DFT results

Q: What does r²SCAN+rVV10 give for ZrH2(112) on SnWO4(010)?
A: The shortest distance across is 1.97 Å and the interface dipole is -0.569 eV.

Q: What does r²SCAN+rVV10 give for Fm-3m PaN(110) on F-43m InAs(110)?
A: The shortest distance across is 2.94 Å and the interface dipole is -1.68 eV.